ordered In$_{0.25}$Al$_{0.75}$P$_{0.5}$Sb$_{0.25}$As$_{0.25}$ [Cm, No. 8]
functional: HSE06 hybrid DFT
average distance between Sb and its 4 nearest neighbours: 2.627 angstrom
average distance between As and its 4 nearest neighbours: 2.516 angstrom

KCuCl$_2$ [R$\bar{3}$m, No. 166]
functional: HSE06+BSE
ground-state direct-exciton binding energy: 2.562 eV

TaTiSi$_2$ [Pmn2$_1$, No. 31], on the lattice of ZrTiSi2
functional: GGA-PBEsol
electron-phonon mass enhancement parameter λ: 0.452
electronic mean free path at T = 300 K: 4.688 nm

Co$_2$NiGe$_2$ [R3m, No. 160], +1.6% uniaxial strain along [11-20], other dimensions held
functional: r2SCAN meta-GGA
lowest zone-center optical phonon frequency (negative if imaginary): 122.0 cm⁻¹

TiMo$_3$C$_2$P$_2$ [P3m1, No. 156]
functional: HSE03+SOC
density of electronic states g(E) within roughly 0.2 eV on either side of the Fermi level: 0.394 states/eV per atom

NbZrAg [I4mm, No. 107], on the lattice of HfZrAg
functional: optPBE-vdW
density of electronic states g(E) within roughly 0.2 eV on either side of the Fermi level: 1.515 states/eV per atom
average band velocity magnitude at E$_F$: 2.369 10⁵ m/s

AlAsSe$_3$ [C2/m, No. 12]
functional: rVV10
remark: without LO-TO splitting
highest-frequency Γ mode without LO–TO splitting: 364 cm⁻¹

PbHg$_3$TeSe$_3$ [Cm, No. 8]
functional: GGA-PBEsol
remark: without LO-TO splitting
highest-frequency Γ mode without LO–TO splitting: 179 cm⁻¹

YSi$_2$ [P6/mmm, No. 191], +3.6% uniaxial strain along [1-100]
functional: DFT-LDA
remark: doubtful
elastic strain energy: -6.199 meV per atom

4H-SnS$_2$ [P6$_3$mc, No. 186]
functional: HSE06+D3
mean atomic volume: 23.4 Å3/atom

ordered Ge$_{0.125}$Si$_{0.875}$C [R3m, No. 160]
functional: LC-ωPBE+SOC
calculated min. direct gap: 9.005 eV

ZnPtSn [F$\bar{4}$3m, No. 216]
functional: PET-MAD-S 1.6 (machine-learned potential)
bulk modulus B$_0$: 101 GPa

RuSn$_2$ [I4/mcm, No. 140], +0.8% biaxial strain in the (100) plane
functional: GGA-PBEsol
lowest zone-center optical phonon frequency (negative if imaginary): 77.03 cm⁻¹

LaScGe$_2$ [Amm2, No. 38]
functional: GGA-PBEsol
mean atomic volume: 22.7 Å3/atom

Cu2TlAlSe2S2 [P1]
functional: GGA-PBEsol
mean atomic volume: 21.4 Å3/atom

Fr$_2$AsOF$_5$ [I4mm, No. 107]
functional: LMBJ
CBM effective mass: 1.84 m0

tetragonal Ta<sub>2</sub>Zr<sub>2</sub>GeSi [P4mm], with the lattice vectors of Ta<sub>2</sub>V<sub>2</sub>GeSi
functional: r2SCAN meta-GGA
remark: without LO-TO splitting
highest-frequency Γ mode without LO–TO splitting: 485 cm⁻¹

Sr$_2$CuO$_2$Cl [R$\bar{3}$m, No. 166]
functional: r2SCAN meta-GGA
calculated density: 3.986 g cm⁻³
mean nearest-neighbour distance: 2.224 angstrom
unit-cell parameter a: 4.012 angstrom
unit-cell parameter c: 27.46 angstrom
average Cl-site bond length (6 nearest neighbors): 3.144 angstrom

Hf$_4$N$_2$AsTe [P$\bar{6}$m2, No. 187]
functional: r2SCAN+D3(BJ)
density of electronic states g(E) within roughly 0.2 eV on either side of the Fermi level: 0.367 states/eV per atom

GaAl3N4 [R3m], at 8 GPa
functional: r2SCAN meta-GGA
lowest zone-center optical phonon frequency (negative if imaginary): 131.7 cm⁻¹
directionally averaged lattice thermal conductivity κ$_L$ at 300 K: 161.9 W/(m K)
phonon thermal conductivity κ$_{ph}$ in the plane normal to c at 300 K: 205.3 W/(m K)
mean κ$_{lat}$ of the monoisotopic crystal at T = 300 K: 170.4 W/(m K)

Cs$_2$TiBr$_4$Cl$_2$ [I4/mmm, No. 139]
functional: PET-OMat-S (machine-learned potential)
bulk modulus B$_0$: 8 GPa

SrPbSO6 [P312]
functional: r2SCAN+rVV10
formation energy: -1.54 eV per atom

TaNi [P2$_1$/m, No. 11]
functional: PET-OMat-S (machine-learned potential)
mean atomic volume: 14.4 Å3/atom

K$_2$TiRuC$_6$ [Fm$\bar{3}$m, No. 225], on the lattice of K2TiRuO6
functional: r2SCAN+D3(BJ)-ATM
density of electronic states g(E) within roughly 0.2 eV on either side of the Fermi level: 0.409 states/eV per atom